Calculated properties

| compound | symmetry | system | method | remark | result | observed |
|---|---|---|---|---|---|---|
| HfZrC | P3m1 | N substituting for C, 1 in 9 | vdW-DF2 | doubtful: it includes the strain energy of another functional's geometry | energy of substitution -1.9 eV | - |
| MnCaF$_{6}$ | Fm$\bar{3}$m | Fe-for-Mn substitution (FeMn), 1 in 4 | PBEsol | - | energy of substitution 2.5 eV | - |
| YGe | I4$_{1}$/amd | (001) slab, 16.0 Å film | PBEsol | - | calculated band gap 0.0 eV | bulk YGe (Cmcm): band gap 0 eV (metallic, no gap) |
| CoFe$_{2}$ | Fmmm | (001) slab, 11.9 Å film | r2SCAN | - | WF 5.0 eV | - |
| ZnHf$_{2}$C | P6$_{3}$/mmc | B-for-C substitution (BC), 1 in 8 | r2SCAN | - | energy of substitution 1.4 eV | - |
| Sr2InSn | P21/m | - | HSE06 | doubtful: it includes the strain energy of another functional's geometry | formation energy per atom -0.6 eV atom⁻¹ | - |
| CaYPd6 | P4/mmm | neutral Y vacancy, 32-atom cell | r²SCAN+SOC | - | density of states N(E) averaged over approximately E$_{F}$ ± 0.4 eV 0.737 states/eV per atom | - |
| GaAg$_{2}$BO$_{4}$ | I$\bar{4}$ | Ni-for-Ag substitution (NiAg) (site 2 of 2), 12.5% Ni | r2SCAN | - | a-axis length 4.792 angstrom; unit-cell parameter c 7.717 angstrom; doped-site bond distance d$_{avg}$, averaged over the 4 nearest neighbours 2.266 angstrom; volume change per atom -1.431 % | - |
| AgCdGaTe3 | Cm | (010) surface, 8.9 Å film | r²SCAN+D3(BJ) | - | electron affinity 3.7 eV | - |
| ordered TaMoS$_{3.5}$Te$_{0.5}$ | P3m1 | neutral vacant Mo site (VMo) (site 1 of 2), 36-atom cell | r²SCAN+D3(BJ) | - | mean radial displacement of the defect's first coordination shell (positive outward) 0.043 angstrom; maximum change in position of a host atom 0.327 angstrom | - |
| Ru5Sn7 | I4mm | - | LAK | doubtful: it includes the strain energy of another functional's geometry | formation energy per atom 0.0 eV atom⁻¹ | - |
| FeMo$_{2}$Ta$_{3}$ | P4/mmm | (110) slab, 6.7 Å film | r2SCAN | doubtful | highest spin moment of any atom 2.548 Bohr magnetons | - |
| Ni6Zn2Ge | P-62m | (10-10) surface, 11.7 Å film | vdW-DF2 | - | WF 5.1 eV | - |
| Co$_{3}$Ti$_{2}$Sc | P4/mmm | (110) slab, 8.4 Å film | r²SCAN+rVV10 | doubtful | density of states N(E) averaged over approximately E$_{F}$ ± 0.2 eV 0.655 states/eV per atom; spin polarization near the Fermi level -10.62 %; highest spin moment of any atom 1.257 Bohr magnetons | - |
| Al$_{3}$Cu$_{2}$Rh | P4/mmm | Pb-for-Al substitution (PbAl) (next to 6 Al, 4 Cu and 4 Rh), 1 in 12 | SevenNet-l3i5 (machine-learned potential) | - | energy of substitution 2.4 eV | - |
| L12 FeNi$_{3}$ | Pm$\bar{3}$m | Na-for-Ni substitution (NaNi), 1 in 24 | r2SCAN | - | density of states N(E) averaged over approximately E$_{F}$ ± 0.4 eV 0.575 states/eV per atom; spin polarization near the Fermi level -58.00 %; net μ$_{spin}$ per cell 41.01 Bohr magnetons; highest spin moment of any atom 3.216 Bohr magnetons | - |
| FePdP | P4/nmm | (100) surface, 7.2 Å film | PBEsol | doubtful | spin polarization near the Fermi level -20.52 % | - |
| Zn7S5SeTe | R3m | neutral Zn vacancy (site 1 of 7), 42-atom cell | r2SCAN | - | mean radial displacement of the defect's first coordination shell (positive outward) 0.011 angstrom; maximum change in position of a host atom 0.275 angstrom | - |
| AuNaSe$_{2}$ | P2$_{1}$/c | neutral interstitial He (He$_{i}$), 32-atom cell, from the pure elements | r2SCAN | - | defect formation enthalpy ΔH$_{f}$ 0.8 eV | - |
| ordered In$_{0.4}$Al$_{0.2}$Ga$_{0.4}$P$_{0.8}$As$_{0.2}$ | Cm | - | HSE06 | - | formation energy per atom -0.5 eV atom⁻¹ | - |
| PtFe$_{3}$N | Pm$\bar{3}$m | - | PBEsol | - | calculated band gap 0.0 eV | - |
| Ra2TeH2 | I4/mmm | (101) surface, 12.7 Å film | TPSS | - | IP 2.6 eV | - |
| Nb3Ir | Pm-3n | Sn substituting for Ir, 1 in 8 | r2SCAN | - | a-axis length 5.167 angstrom; doped-site bond distance d$_{avg}$, averaged over the 12 nearest neighbours 2.930 angstrom; volume change per atom 1.011 % | - |
| CaMnFeGe2 | I-4m2 | - | LDA | - | calculated band gap 0.0 eV | - |
| SnInPd$_{2}$Sr | P4/nmm | (100) slab, 9.3 Å film | PBEsol | - | mean nearest-neighbor separation 2.739 angstrom; vertical distance between the film's topmost and bottommost nuclei 7.755 angstrom; min. internuclear distance 2.636 angstrom | - |
| Sn$_{4}$AlAg$_{3}$Ca$_{2}$ | P$\bar{4}$m2 | neutral vacant Ca site (VCa), 30-atom cell, from the pure elements | PET-OMat-S (machine-learned potential) | - | defect formation enthalpy ΔH$_{f}$ 2.3 eV | - |
| SrSn2As2 | R-3m | Sb substituting for Sn, 1 in 14 | r2SCAN | - | calculated HOMO-LUMO gap 0.000 eV | - |
| Ga$_{2}$Al$_{3}$N$_{3}$As$_{2}$ | C2 | - | LDA | - | calculated band gap 1.1 eV | - |
| NiTiSi$_{4}$ | C2/m | neutral vacant Si site (VSi) (next to 4 Ni and 6 Si), 36-atom cell | SG4 | - | density of states N(E) averaged over approximately E$_{F}$ ± 0.4 eV 0.360 states/eV per atom | - |
| In$_{3}$N$_{2}$P | P1 | S-for-N substitution (SN) (site 2 of 4), 1 in 16 | optPBE-vdW | doubtful | energy of substitution -1.3 eV | - |
| NiBa$_{3}$O$_{4}$ | R$\bar{3}$c | K-for-Ba substitution (KBa), 1 in 12 | r2SCAN | - | a-axis length 7.834 angstrom; unit-cell parameter c 16.64 angstrom; doped-site bond distance d$_{avg}$, averaged over the 7 nearest neighbours 2.906 angstrom; volume change per atom 0.005 % | - |
| Heusler FeCo$_{2}$Si | - | Pt-for-Co substitution (PtCo), 1 in 16 | r²SCAN+rVV10 | - | density of states N(E) averaged over approximately E$_{F}$ ± 0.4 eV 0.504 states/eV per atom; spin polarization near the Fermi level -45.52 %; net μ$_{spin}$ per cell 48.01 Bohr magnetons; highest spin moment of any atom 3.152 Bohr magnetons | - |